r²SCAN+rVV10 run on shorted ZrO2 FeCAP (Pca21 phase, (001) orientation) with RuAl(110) on both sides, 8 cation planes thick, CsCl-type RuAl strained to fit the film, abrupt single-domain model, polarization counted from cubic fluorite, polarized from bottom to top, with one O moved from the film's outermost layer into the electrode at the top interface, one per 80 Å², neutral cell, planes counted from the interface that the polarization points away from (remark: not checked against measurements) finished: layer-resolved out-of-plane cation–anion polar shift (cation layer 2) = 0.29 Å, layer-resolved out-of-plane cation–anion polar shift (cation layer 3) = 0.30 Å, layer-resolved out-of-plane cation–anion polar shift (cation layer 4) = 0.30 Å, layer-resolved out-of-plane cation–anion polar shift (cation layer 5) = 0.30 Å, layer-resolved out-of-plane cation–anion polar shift (cation layer 6) = 0.30 Å, layer-resolved out-of-plane cation–anion polar shift (cation layer 7) = 0.31 Å
r²SCAN+rVV10 run on Pca2_1-phase Hf0.5Zr0.5O2(001) slab between two TaC(001) contacts held at the same potential, 8 cation planes thick, ordered alloy, rock-salt TaC strained to fit the film, abrupt single-domain model, polarization counted from cubic fluorite, planes counted from the interface that the polarization points away from (remark: not checked against measurements; the electrode is strained by up to 5.3%) finished: layer-resolved out-of-plane cation–anion polar shift (cation layer 2) = 0.30 Å, layer-resolved out-of-plane cation–anion polar shift (cation layer 3) = 0.21 Å, layer-resolved out-of-plane cation–anion polar shift (cation layer 4) = 0.22 Å, layer-resolved out-of-plane cation–anion polar shift (cation layer 5) = 0.23 Å, layer-resolved out-of-plane cation–anion polar shift (cation layer 6) = 0.22 Å, layer-resolved out-of-plane cation–anion polar shift (cation layer 7) = 0.22 Å